strontium lutetium bismuth oxide (Sr12Lu23BiO48) [Cm]
functional: r²SCAN
net moment: 0.00 μB per atom

BaBiO4B [Pnma]
functional: r²SCAN
net moment: 0.00 μB per atom

Ca12Fe8Zr8Si3CO48 [I-4]
functional: r²SCAN+U
net moment: 0.00 μB per atom

Pd-Ga-Sn compound PdGaSn [F-43m]
functional: r²SCAN+rVV10
net moment: 0.00 μB per atom

Tb-Rh-In compound TbRh3In2 [P-3m1]
functional: r²SCAN
remark: 4f moments left out
net moment: 0.00 μB per atom

chalcopyrite magnesium germanium arsenide
functional: r²SCAN+rVV10
net moment: 0.00 μB per atom

V7Ga [Im-3m]
functional: r²SCAN
net moment: 0.00 μB per atom

Pr2NiZn [P21/m]
functional: r²SCAN
remark: 4f moments left out
net moment: 0.00 μB per atom

NbSn4Hg3Ag8Se16 [P1]
functional: r²SCAN+rVV10
remark: the magnetic order is undecided
net moment: 0.03 μB per atom

FeCo3Al2 [P4/mmm]
functional: r²SCAN
net moment: 0.87 μB per atom

K2NaAlAs2 [Ibam]
functional: r²SCAN+rVV10
net moment: 0.00 μB per atom

Ta-W-Cu compound Ta24W7Cu [Fm-3m]
functional: r²SCAN
net moment: 0.00 μB per atom

magnesium platinum oxide (MgPt3O6) [Cmmm]
functional: r²SCAN
net moment: 0.00 μB per atom

Bi2Si2O7 [C2/m]
functional: HSE06
net moment: 0.00 μB per atom

Co5SiB2 [I4/mcm]
functional: r²SCAN
remark: the magnetic order is undecided
net moment: 0.68 μB per atom

gallium germanium telluride [R-3m]
functional: r²SCAN+rVV10
net moment: 0.00 μB per atom

Fe3Co3Ga2 [Pmmm]
functional: r²SCAN
net moment: 1.51 μB per atom

RhCr7Sr16Sb8O48 [I4/m]
functional: r²SCAN+U
net moment: 0.04 μB per atom

Mg3Al4Rh(HPO4)4(PO4)4·8H2O [P1]
functional: r²SCAN
remark: the magnetic order is undecided
net moment: 0.01 μB per atom

Cr-Cu-Al compound CrCuAl [P4/nmm]
functional: r²SCAN
net moment: 0.00 μB per atom

lanthanum nickel zinc silicide (La2Ni4ZnSi3) [P-4m2]
functional: r²SCAN
net moment: 0.00 μB per atom

lutetium aluminum carbide (LuAl3C3) [P6_3/mmc]
functional: r²SCAN+rVV10
net moment: 0.00 μB per atom

ordered Hf0.375Zr0.625N [R-3m]
functional: r²SCAN
net moment: 0.00 μB per atom

Ba5Zn2B4O12F2 [C2/c]
functional: HSE06
net moment: 0.00 μB per atom